| formula | space group | system | theory | remark | result | observed |
|---|---|---|---|---|---|---|
| NaGa4 intermetallic | I4/mmm, tetragonal | (100)-oriented surface, 4.2 Å thin film | PET-OMAD-S (machine-learned potential) | - | surface formation energy 0.58 J m⁻² | - |
| MoSSe | P63mc, hexagonal | - | LDA (VWN) | - | me* 0.53 m_0 | - |
| CuO (copper oxide) | P42/mmc, tetragonal | neutral O vacancy (V_O), periodic cell with 32 atoms | DFT (PBEsol) | - | density of electronic states g(E) within roughly 0.4 eV on either side of the Fermi level 0.571 states/eV per atom | - |
| Ga3P2As | P3m1 | (11-20) surface, 3.9 Å film | r2SCAN meta-GGA | - | electron affinity (EA) 3.67 eV | - |
| In | Fm-3m | neutral In vacancy, 27-atom cell | DFT (PBE) | - | mean radial displacement of the defect's first coordination shell (positive outward) -0.053 angstrom; maximum change in position of a host atom 0.053 angstrom | - |
| ZrSiC2 | P3m1 | Hf substituting for Zr (site 1 of 2), 1 in 8 | HSE06@PBE | - | calculated largest gap near EF 1.426 eV; calculated energy gap between occupied and unoccupied states 1.426 eV | - |
| ZrVP (zirconium vanadium phosphide) | Pnma, orthorhombic | (100)-oriented surface, 6.6 Å thin film | revPBE | doubtful: it includes the strain energy of another functional's geometry | surface formation energy 2.29 J m⁻² | - |
| cinnabar CdTe | P3121 | (10-10) surface, 9.1 Å film | r2SCAN meta-GGA | - | ionisation energy 5.25 eV | CdTe (F-43m): ionisation energy 5.7 eV |